At the r²SCAN level, diffusion of the pair of substitutional Ti and a vacancy on Ru sites along the Σ5 (310)[001] symmetric tilt grain boundary in CsCl-type RuAl (remark: not checked against measurements; not relaxed in its magnetic state) shows an E_segr vs the same defect in bulk RuAl (<0 = bound) of -1.92 eV.